Computed values

Calculations on Ni_{Cu} in CsCu3O2 (space group No. 164) (1 out of 18) with HSE06 yield a ΔE_sub of -0.28 eV.
Calculations on Cd_{Ti} in L12 TiPt3 (space group No. 221) (1 out of 8) with r2SCAN+SOC (remark: doubtful) yield a ΔE_sub of 1.63 eV.
Calculations on Rh_{Hf} in HfSe3 (space group No. 11) (1 out of 8) with r2SCAN (remark: doubtful: it includes the strain energy of another functional's geometry) yield a ΔE_sub of 4.96 eV.
Calculations on Ge_{P} in Ag3PSe4 (space group No. 31) (1 out of 4) with PBEsol yield a ΔE_sub of -0.31 eV.
Calculations on P_{Se} (site 1 of 3) in Rb2Sb2SSe3 (space group No. 1) (1 out of 12) with HSE06 yield a ΔE_sub of 2.06 eV.
With HSE06, we obtain for Au_{Co} in HfCo2Al5 (space group No. 139) (1 out of 8) a ΔE_sub of 0.75 eV.
With PBEsol, we obtain for Ru substituting for Fe in hcp Fe (space group P63/mmc) (1 in 36) (remark: doubtful: the cells may be in different spin or electronic states, so their differences needn't come from the stated change) a ΔE_sub of 0.27 eV.
With SevenNet-l3i5 (machine-learned potential), we obtain for Li_{Ni} (next to 4 Cu, 1 Sb and 3 Sn) in Ni6Cu3Sn2Sb (space group No. 164) (1 out of 24) a ΔE_sub of -0.48 eV.
Calculations on Cd_{Tl} (4-fold site) in TlSe-type TlS (1 out of 16) with PBEsol yield a ΔE_sub of -0.38 eV.
With MACE-MPA-0 (machine-learned potential), we obtain for Sc_{Au} in Au (1 out of 27) a ΔE_sub of -2.47 eV.
Calculations on F_{N} (site 6 of 6) in Hf4Zr3CN6 (space group No. 8) (1 out of 18) with SevenNet-0 (machine-learned potential) yield a ΔE_sub of 0.20 eV.
With MACE-MPA-0+D3(BJ) (machine-learned potential), we obtain for As_{Te} (next to 3 Mg and 1 Zn) in MgZn2SeTe2 (space group No. 156) (1 out of 18) a ΔE_sub of 1.03 eV.
With HSE06, we obtain for Ni_{Pt} in Ir3Pt (space group No. 12) (1 out of 9) (remark: doubtful: it includes the strain energy of another functional's geometry) a ΔE_sub of -0.02 eV.
With N12, we obtain for Ge_{In} (10-fold site) in NiIn5 (space group No. 140) (1 out of 20) (remark: doubtful: it includes the strain energy of another functional's geometry) a ΔE_sub of 0.10 eV.
With GAM, we obtain for Ge_{Si} (next to 8 Mn and 6 Si) in Mn3Si4 (space group No. 139) (1 out of 20) (remark: doubtful: it includes the strain energy of another functional's geometry) a ΔE_sub of 1.68 eV.
Calculations on S_{Br} in Cs4Cl3Br (space group No. 221) (1 out of 4) with r2SCAN yield a ΔE_sub of 3.32 eV.